Q: What does PBE give for CsCl-type CsI [Pm-3m]?
A: The Poisson's ratio (Hill average) is 0.270, the longitudinal speed of sound in a polycrystal is 2.376 km/s, the transverse speed of sound in a polycrystal is 1.335 km/s and the elastic Debye temperature is 122.0 K.
In the lab, it shows a Poisson's ratio of 0.27 (cubic, 293 K, polycrystal average from single-crystal data), a longitudinal speed of sound of 2.225 km/s (CsCl type, 286 K, Hill average of single-crystal elastic constants, ultrasonic pulse), a transverse speed of sound of 1.276 km/s (CsCl type, 286 K, Hill average of single-crystal elastic constants, ultrasonic pulse) and a Debye temperature of 120 K (CsCl type, calorimetric).

Task: estimate the PBEsol result for NaLiNbS2 [P3m1].
Answer: density of states within about 0.2 eV of the Fermi level 0.436 states/eV per atom

Q: What does vdW-DF-cx give for WMoN2 [P3m1, No. 156] (+1.5% biaxial strain in (0001), no Poisson relaxation)?
A: The density of states within about 0.2 eV of the Fermi level is 0.345 states/eV per atom.

Task: estimate the PBEsol result for OsRuAl4 [C2/m, No. 12] (strained +3.6% in shear between [010] and [100]).
Answer: lowest optical phonon at the zone centre (negative if imaginary) 129.9 cm⁻¹